DFT results

PBEsol + Landauer transport run on the bcc Mo(110) / 7.1 Cl atoms per nm² / bcc W(110) junction, listed from the bottom up, strained by up to 0.3%, close-packed rows parallel (remark: the same calculation in r2SCAN missed its lab check on sharp joins of pure metals; an idealized interface; a lower structure may exist) finished: specific resistance = 1.70 fΩ m², mean electron reflection probability (incident from the lower Mo) = 68.7 %, mean electron reflection probability (incident from the upper W) = 58.0 %, Landauer conductance per area = 0.3727 ×10¹⁵ S/m²
LAK + Landauer transport run on bcc Mo(110) / D513 Pd2Al3(11-20) junction, stacking from bottom to top, 11:2 coincidence cell, strain ≤ 0.6%, close-packed rows rotated by 8° from one crystal to the next (remark: the same calculation in r2SCAN missed its lab check on sharp joins of pure metals; an idealized interface) finished: specific resistance = 2.44 fΩ m², mean electron reflection probability (incident from the lower Mo) = 76.8 %, mean electron reflection probability (incident from the upper Pd2Al3) = 50.5 %, Landauer conductance per area = 0.2607 ×10¹⁵ S/m²